Fe2CoNiB4 in Pm, Al substituting for B (next to 2 B, 2 Co, 3 Fe and 2 Ni), 12.5% Al; PW91; density of electronic states g(E) within roughly 0.4 eV on either side of the Fermi level: 0.527 states/eV per atom; spin polarization ratio near the Fermi energy: -37.50 %; net μ_spin per cell: 1.959 μ_B; maximum spin magnetic moment on a single atom: 0.912 μ_B
InSn in I-4m2; DFT (PBEsol); density of electronic states g(E) within roughly 0.4 eV on either side of the Fermi level: 0.595 states/eV per atom
LuNi2Si2 in #139, neutral Lu_Ni center, biaxial ε_∥ = -1% on (001), 25 atoms/cell; DFT (r2SCAN); density of electronic states g(E) within roughly 0.4 eV on either side of the Fermi level: 0.439 states/eV per atom
FeB-type titanium monosilicide, neutral H_i center, 32-atom host supercell; DFT (PBEsol); density of electronic states g(E) within roughly 0.4 eV on either side of the Fermi level: 0.397 states/eV per atom
hexagonal nickel sulphide, (11-20) facet, 3.4 Å slab; DFT-LDA; density of electronic states g(E) within roughly 0.4 eV on either side of the Fermi level: 1.033 states/eV per atom
ZrTi3N4 in #12, Pb_Ti center (site 1 of 2), Pb doping level: 16.7%; PW91; density of electronic states g(E) within roughly 0.4 eV on either side of the Fermi level: 0.349 states/eV per atom
AlB2-type YB2 in P6/mmm, neutral O interstitial, 24-atom cell; DFT (PBEsol); density of electronic states g(E) within roughly 0.4 eV on either side of the Fermi level: 0.291 states/eV per atom
Mo4S4SeTe3 in #156; MS2; density of electronic states g(E) within roughly 0.4 eV on either side of the Fermi level: 0.076 states/eV per atom
Nb2CAs MAX phase, N_C center, N doping level: 12.5%; DFT (r2SCAN); density of electronic states g(E) within roughly 0.4 eV on either side of the Fermi level: 0.351 states/eV per atom
Ta3Mn3Sb2 in #25, neutral Ta_Sb center (site 1 of 2), 32-atom host supercell; DFT (PBE); density of electronic states g(E) within roughly 0.4 eV on either side of the Fermi level: 0.842 states/eV per atom; spin polarization ratio near the Fermi energy: 10.03 %; net μ_spin per cell: 20.73 μ_B; maximum spin magnetic moment on a single atom: 2.485 μ_B
TaWS2Se2 in #156, Sb_Se center (next to 3 Ta), Sb doping level: 12.5%; PW91; density of electronic states g(E) within roughly 0.4 eV on either side of the Fermi level: 0.306 states/eV per atom
TaW2MoN4 in #164; DFT (PBE); density of electronic states g(E) within roughly 0.4 eV on either side of the Fermi level: 0.424 states/eV per atom
MgZrNi2In in #65; DFT (r2SCAN); density of electronic states g(E) within roughly 0.4 eV on either side of the Fermi level: 0.566 states/eV per atom
CdCuSe2 in #160, Cl_Se center (next to 1 Cd and 3 Cu), Cl doping level: 12.5%; DFT (PBEsol); density of electronic states g(E) within roughly 0.4 eV on either side of the Fermi level: 0.504 states/eV per atom
CaAu2Cd in #225, Zn_Au center, 1-in-16 replacement; DFT-LDA; density of electronic states g(E) within roughly 0.4 eV on either side of the Fermi level: 0.376 states/eV per atom
TaMoN in #129, C_N center, 1-in-8 replacement; DFT (PBE); density of electronic states g(E) within roughly 0.4 eV on either side of the Fermi level: 0.287 states/eV per atom
Al in Fm-3m; DFT (PBEsol); density of electronic states g(E) within roughly 0.4 eV on either side of the Fermi level: 0.423 states/eV per atom
SnSi5C4Ge2 in #156, neutral Si_Ge center (3-fold site), 36-atom host supercell; PBE+D3(BJ); density of electronic states g(E) within roughly 0.4 eV on either side of the Fermi level: 0.161 states/eV per atom
GeSi4C in #156, P_Ge center, 1-in-4 replacement; DFT-LDA; density of electronic states g(E) within roughly 0.4 eV on either side of the Fermi level: 0.156 states/eV per atom
ReAl6 in #63; DFT (PBE); density of electronic states g(E) within roughly 0.4 eV on either side of the Fermi level: 0.251 states/eV per atom
cobalt disilicide (CoSi2) in #139, biaxially strained by -0.8% in the (001) plane; DFT (PBE); density of electronic states g(E) within roughly 0.4 eV on either side of the Fermi level: 0.348 states/eV per atom
PdPtGeSi in #31; DFT (PBE); density of electronic states g(E) within roughly 0.4 eV on either side of the Fermi level: 0.271 states/eV per atom
Ag2CuSn in Pmm2; DFT (r2SCAN); density of electronic states g(E) within roughly 0.4 eV on either side of the Fermi level: 0.261 states/eV per atom
Y2InCu in #123; rVV10; density of electronic states g(E) within roughly 0.4 eV on either side of the Fermi level: 0.887 states/eV per atom; modulus of rigidity (Hill average): 30.17 GPa; Young's modulus (Voigt–Reuss–Hill average): 78.35 GPa; YCu–YIn mixing energy (Pm-3m endmembers as reference): 65.26 meV atom⁻¹; Hill-averaged Poisson ratio: 0.298; v_L (polycrystal): 4.169 km/s